DFT results

According to r²SCAN+rVV10, tricarbonyl(trimethylenemethane)ruthenium adsorbed on a full inhibitor layer of 1,3-dimethylimidazol-2-ylidene (bound by IMe + H* → C5H9N2*; 0.7 per nm²) on methylated amorphous SiO2 (a model of SiOCH), with 2.8 Si-CH3 and 1.4 OH per nm² (1.45 nm² cell) (remark: one patch of a glass that a learned potential made; the slab may have a lower form) has a d(Ru_ads–H_surf), shortest of 2.79 Å, a precursor Ru height relative to the top of the undisturbed layer (highest heavy atom) of 2.3 Å and a Bader net charge of the adsorbate of 0.03 e.
At the r²SCAN+rVV10 level, bis(cyclopentadienyl)ruthenium adsorbed on a-Si3N4 with 4.3 NH2/nm² and 4.3 NH/nm² (1.16 nm² supercell) (remark: one patch of a glass that a learned potential made; the slab has a lower form) shows a d(Ru_ads–H_surf), shortest of 2.95 Å and a Bader net charge of the adsorbate of 0.00 e.
According to r²SCAN+rVV10, (benzene)(1,3-cyclohexadiene)ruthenium adsorbed on a-TiO2 with a surface OH coverage of 4.1 per nm² (1.46 nm² supercell) (remark: one patch of a glass that a learned potential made) has a d(Ru_ads–H_surf), shortest of 2.56 Å and a Bader net charge of the adsorbate of 0.11 e.
According to r²SCAN+rVV10, bis(cyclopentadienyl)ruthenium adsorbed on a-HfO2 with a surface OH coverage of 6.7 per nm² (1.19 nm² supercell) (remark: one patch of a glass that a learned potential made) has a d(Ru_ads–H_surf), shortest of 2.77 Å and a Bader net charge of the adsorbate of 0.02 e.